Computed values

PBEsol predicts that Br at the Te position (Br_{Te}) (site 2 of 4) in AuGa₅Te₈ [C2, monoclinic] (1 of 16 replaced) (remark: doubtful) has a substitution energy of -0.17 eV.
rev-vdW-DF2 predicts that a Sc$_{Zr}$ center (site 1 of 2) in Pt$_{2}$Zr$_{2}$Se$_{7}$Te [P3m1, #156] (1 in 6) has an electronic density of states near the Fermi level (within about 0.4 eV) of 0.199 states/eV per atom.
HISS predicts that a (11-20) film of Ga3AlPSb3 (about 8 Å thick (on the ordered crystal's own axes), with As for the outermost Sb) has a conduction band minimum below the vacuum level of 3.79 eV.
r2SCAN predicts that the (010) Cd$_{2}$Mg$_{2}$S$_{3}$Se surface [Cm, #8] (8.2 Å film) has a calculated lowest direct bandgap of 2.799 eV.
LDA+U gives the (010) CuPbF$_{4}$ surface [C2/m, #12] (8.6 Å film) a largest local magnetic moment (spin contribution) of 0.738 Bohr magnetons.
HSE06 gives a vanadium atom occupying a Sn lattice site in SnSrS$_{3}$ [R$\bar{3}$, #148] (1 in 6) a lattice parameter a of 6.742 angstrom, a c of 19.29 angstrom, a ⟨d⟩ from the doped site to its 6 NNs of 2.414 angstrom and a per-atom volume change ΔV/V$_{0}$ of -2.063 %.
HSE06+D3 predicts that a 2D sheet of ZnPSeS$_{2}$ [C2/m, #12] (1 layer) has a VBM depth below vacuum of 6.49 eV.
r2SCAN predicts that P substituting for Te in Cu2CdSiS2Te2 [C2] (1 in 8) has a calculated largest E$_{g}$ near the Fermi energy of 1.111 eV and a calculated highest occupied to lowest unoccupied eigenvalue gap of 0.000 eV.
WC gives Cr$_{2}$Ag$_{2}$SiS$_{6}$ [C2/m, #12] (remark: not the ground state; doubtful: it includes the strain energy of another functional's geometry) a formation energy per atom of -0.59 eV/atom.
HSE06 predicts that MgZr6Sn [P-6m2] has a mean atomic volume of 22.3 Å3/atom.
TM gives a Sn$_{Ga}$ center (6-fold site) in Ga$_{3}$NiLa [I4mm, #107] (1 in 15) an electronic density of states near the Fermi level (within about 0.4 eV) of 0.464 states/eV per atom.
HSE06 gives Au2Ag3 [Fdd2] (remark: doubtful: it includes the strain energy of another functional's geometry) a formation energy per atom of -0.01 eV/atom.
r2SCAN+D3(BJ) gives a Ta$_{Mo}$ center (site 1 of 2) in VMo$_{2}$TiS$_{8}$ [P3m1, #156] (1 in 6) a substitution energy of -0.65 eV.
TPSS gives a Ge$_{Sn}^{0}$ center in Sn$_{2}$Ge$_{3}$ [I4$_{1}$, #80] (30-atom cell) an electronic density of states near the Fermi level (within about 0.4 eV) of 0.063 states/eV per atom.
HSE06 predicts that In$_{2}$CuAuTe$_{4}$ [I$\bar{4}$, #82] has a calculated largest E$_{g}$ near the Fermi energy of 0.652 eV and a calculated highest occupied to lowest unoccupied eigenvalue gap of 0.652 eV.
PBEsol predicts that a neutral Sc vacancy (13-fold site) in Sc3Se [P1] (32-atom cell, Sc-rich) (remark: doubtful: it relaxed to a cell whose proportions differ from the given one's by over 8%) has a formation energy E$_{f}$ of 1.30 eV.